{"compound": "rock-salt GaN", "space_group": "Fm-3m", "system": "Ru substituting for Ga, 1 in 16", "method": "LDA", "total magnetization of the cell [μB]": 1.062, "maximum site-projected spin moment [μB]": 0.740}
{"compound": "FePS", "space_group": "P2_1/c", "system": "Mn_Fe center, 1 in 12", "method": "r2SCAN+rVV10", "total magnetization of the cell [μB]": 1, "maximum site-projected spin moment [μB]": 1.440}
{"compound": "Cs2PdSeTe", "space_group": "Cm", "system": "Br substituting for Te, 1 in 7", "method": "vdW-DF2", "total magnetization of the cell [μB]": 1.001, "maximum site-projected spin moment [μB]": 0.358}
{"compound": "Na2FeBr4", "space_group": "Cmmm", "system": "Cl substituting for Br (5-fold site), 12.5% Cl", "method": "TASK", "total magnetization of the cell [μB]": 8, "maximum site-projected spin moment [μB]": 3.704}
{"compound": "tetragonal NbKO3", "system": "C_O center (next to 1 Nb), 1 in 18", "method": "HSE06", "total magnetization of the cell [μB]": 2, "maximum site-projected spin moment [μB]": 1.153}
{"compound": "wurtz-stannite HgCu2SiS4", "system": "Re_Hg center, 1 in 4", "method": "LDA", "total magnetization of the cell [μB]": 0.999, "maximum site-projected spin moment [μB]": 0.487}
{"compound": "CdK4Cl6", "space_group": "R-3c", "system": "neutral Li_i center, 44-atom cell", "method": "r²SCAN", "remark": "doubtful: the moment doesn't fit the electron count, so bands are partly filled on this k-mesh", "total magnetization of the cell [μB]": 0.750, "maximum site-projected spin moment [μB]": 0.142}
{"compound": "GaPSe4", "space_group": "P-42c", "system": "Sb substituting for Se, 1 in 32", "method": "rVV10", "total magnetization of the cell [μB]": 1, "maximum site-projected spin moment [μB]": 0.143}
{"compound": "Sr2GeO4", "space_group": "P2_1/c", "system": "Au_Ge center, 1 in 4", "method": "PBEsol", "total magnetization of the cell [μB]": 1, "maximum site-projected spin moment [μB]": 0.285}
{"compound": "GeS2", "space_group": "P4_2/nmc", "system": "Co_Ge center, 1 in 8", "method": "rev-vdW-DF2", "total magnetization of the cell [μB]": 3.006, "maximum site-projected spin moment [μB]": 1.709}
{"compound": "TiSr3O5", "space_group": "I4/mcm", "system": "Rb_Sr center (10-fold site), 1 in 12", "method": "DD-r2SCANH", "total magnetization of the cell [μB]": 1, "maximum site-projected spin moment [μB]": 0.427}
{"compound": "SiN2", "space_group": "Pa-3", "system": "Bi substituting for Si, 1 in 16", "method": "r2SCAN-L", "total magnetization of the cell [μB]": 1, "maximum site-projected spin moment [μB]": 0.196}
{"compound": "Fe4YAs2", "space_group": "P4_2/mnm", "system": "Si_As center, 1 in 8", "method": "r²SCAN", "remark": "doubtful", "total magnetization of the cell [μB]": 42.65}
{"compound": "Cs3HSe2O8", "space_group": "C2/m", "system": "P substituting for O (site 2 of 3), 12.5% P", "method": "WC", "total magnetization of the cell [μB]": 1, "maximum site-projected spin moment [μB]": 0.741}
{"compound": "MnTaB4", "space_group": "P6/mmm", "system": "neutral B_Mn center, 48-atom cell", "method": "LDA", "remark": "doubtful", "total magnetization of the cell [μB]": 2.333}
{"compound": "B-Nb2O5", "space_group": "C2/c", "system": "Lu substituting for Nb, 1 in 8", "method": "vdW-DF", "total magnetization of the cell [μB]": 1.999, "maximum site-projected spin moment [μB]": 0.719}
{"compound": "KSb4F13", "space_group": "I-4", "system": "neutral F vacancy (site 4 of 4), 36-atom cell", "method": "LDA", "total magnetization of the cell [μB]": 1, "maximum site-projected spin moment [μB]": 0.932}
{"compound": "In2Si2O7", "space_group": "C2/m", "system": "Li substituting for Si, 1 in 6", "method": "PBEsol", "total magnetization of the cell [μB]": 3, "maximum site-projected spin moment [μB]": 0.641}
{"compound": "In5Al3As8", "space_group": "Cm", "system": "neutral In vacancy (site 2 of 5), 32-atom cell", "method": "mBEEF", "remark": "doubtful: the moment doesn't fit the electron count, so bands are partly filled on this k-mesh", "total magnetization of the cell [μB]": 1.114, "maximum site-projected spin moment [μB]": 0.321}
{"compound": "CoP2O7", "space_group": "C2", "system": "Cl substituting for O (site 1 of 4), 1 in 21", "method": "LDA+U", "total magnetization of the cell [μB]": 14, "maximum site-projected spin moment [μB]": 3.161}
{"compound": "CuCoCa2N2", "space_group": "Pmmm", "system": "neutral V_N center (next to 2 Co), 24-atom cell", "method": "r²SCAN", "remark": "doubtful", "total magnetization of the cell [μB]": 0.002, "maximum site-projected spin moment [μB]": 1.739}
{"compound": "hexagonal perovskite Nb4Ba5O15", "system": "Pd_Nb center (3-fold site), 1 in 4", "method": "optB88-vdW", "total magnetization of the cell [μB]": 1.001, "maximum site-projected spin moment [μB]": 0.257}
{"compound": "GaCoCr2O6", "space_group": "R3", "system": "Ni_Co center, 14.3% Ni", "method": "WC", "total magnetization of the cell [μB]": 43, "maximum site-projected spin moment [μB]": 2.729}
{"compound": "UO2F2", "space_group": "R-3m", "system": "N_O center, 1 in 14", "method": "LDA+U", "total magnetization of the cell [μB]": 1, "maximum site-projected spin moment [μB]": 0.370}
{"compound": "Ruddlesden-Popper Fe2Sr3O6", "space_group": "I4/mmm", "system": "Cd_Fe center, 1 in 8", "method": "HSE06", "remark": "not the ground state", "total magnetization of the cell [μB]": 34, "maximum site-projected spin moment [μB]": 3.985}
{"compound": "orthorhombic InS", "space_group": "Pnnm", "system": "Pd substituting for In, 1 in 16", "method": "HSE06", "total magnetization of the cell [μB]": 0.992, "maximum site-projected spin moment [μB]": 0.485}
{"compound": "GaSc5Y2N8", "space_group": "C222", "system": "neutral N_i center, 32-atom cell", "method": "WC", "total magnetization of the cell [μB]": 1, "maximum site-projected spin moment [μB]": 0.125}
{"compound": "Sr3Ga3Ge2TaO14", "space_group": "P321", "system": "Al_Ge center, 1 in 4", "method": "AM05", "total magnetization of the cell [μB]": 1, "maximum site-projected spin moment [μB]": 0.404}
{"compound": "Al3Ga2InP6", "space_group": "P3m1", "system": "neutral V_Ga center (site 2 of 2), 48-atom cell", "method": "PBEsol+SOC", "remark": "doubtful: the moment doesn't fit the electron count, so bands are partly filled on this k-mesh", "total magnetization of the cell [μB]": 1.171, "maximum site-projected spin moment [μB]": 0.244, "highest atom-resolved orbital moment m_L in absolute value [μB]": 0.001}
{"compound": "CdSiP2 chalcopyrite", "system": "Na_Cd center, 1 in 8", "method": "LDA", "remark": "doubtful: the moment doesn't fit the electron count, so bands are partly filled on this k-mesh", "total magnetization of the cell [μB]": 0.655, "maximum site-projected spin moment [μB]": 0.055}
{"compound": "BaV3O8", "space_group": "P21/m", "system": "N substituting for O (site 3 of 6), 1 in 32", "method": "LDA", "total magnetization of the cell [μB]": 3, "maximum site-projected spin moment [μB]": 0.610}
{"compound": "CoNa3O2", "space_group": "P4_2/mnm", "system": "Mg_Na center (11-fold site), 1 in 24", "method": "r2SCAN+rVV10", "total magnetization of the cell [μB]": 17, "maximum site-projected spin moment [μB]": 1.844}